{"formula": "Y₂Sc₂Si₂N", "sg": "I4/mmm", "case": "in the Y₂Sc₂Ge₂N lattice", "xc": "HSE06", "calculated energy gap [eV]": 0.00}